r²SCAN predicts that NbVF6 (I4/mmm) (ε_[110] = +0.5%, uniaxial) has a maximum zone-centre vibrational frequency of the computational cell of 598.2 cm-1, a maximum atom-resolved spin moment of 2.253 Bohr magnetons, an E_strain of 0.306 meV per atom and an applied uniaxial stress (σ > 0 for tension) of 1.200 GPa.
r²SCAN gives BaSr2Ga3 (P-1) a maximum zone-centre vibrational frequency of the computational cell of 220.6 cm-1 and an energy relative to the composition-weighted average of BaGa and SrGa in their R-3m forms of 2.704 meV per atom.
r²SCAN gives Fr2Cs2CuBr3 (Cmmm) a maximum zone-centre vibrational frequency of the computational cell of 78.52 cm-1 and an energy relative to the composition-weighted average of Fr4CuBr3 and Cs4CuBr3 in their Cmmm forms of 0.219 meV per atom.
PET-OMat-S (machine-learned potential) predicts that Pt2NiPdSi2 (P-4m2) has a maximum zone-centre vibrational frequency of the computational cell of 451.0 cm-1 and an energy relative to the composition-weighted average of PtNiSi and PtPdSi in their P4/nmm forms of 16.13 meV per atom.
r²SCAN predicts that MgY2O4 (Fd-3m) has a maximum zone-centre vibrational frequency of the computational cell of 554.3 cm-1.
HSE06 gives ordered Sn0.375Si0.125Ge0.5 (P-43m) a maximum zone-centre vibrational frequency of the computational cell of 357.8 cm-1 and an energy relative to the composition-weighted average of SiGe and SnGe in their F-43m forms of 33.18 meV per atom.
PET-OMat-S (machine-learned potential) predicts that Y3GeC (Pm-3m) has a maximum zone-centre vibrational frequency of the computational cell of 498.5 cm-1.
MACE-MPA-0 (machine-learned potential) predicts that Ga4PNAs2 (Pm) has a maximum zone-centre vibrational frequency of the computational cell of 409.0 cm-1 and an energy relative to the composition-weighted average of Ga2NAs and Ga2PAs in their Pmc21 forms of 31.21 meV per atom.
r²SCAN predicts that In2GaAsPSb (P1) has a maximum zone-centre vibrational frequency of the computational cell of 339.3 cm-1 and an energy relative to the composition-weighted average of In2GaAs2Sb and In2GaP2Sb in their Cm forms of -4.100 meV per atom.
r²SCAN gives zinc monoselenide (P42/mnm) a maximum zone-centre vibrational frequency of the computational cell of 228.5 cm-1.
PBE0 predicts that LiAg2NbSeS3 (Cm) has a maximum zone-centre vibrational frequency of the computational cell of 442.1 cm-1 and an energy relative to the composition-weighted average of LiAg2NbSe4 and LiAg2NbS4 in their P-42m forms of -1.593 meV per atom.
HSE06 predicts that K2Na2Cu4TeSe3 (Cm) has a maximum zone-centre vibrational frequency of the computational cell of 221.2 cm-1 and an energy relative to the composition-weighted average of KNaCu2Te2 and KNaCu2Se2 in their P-3m1 forms of 10.13 meV per atom.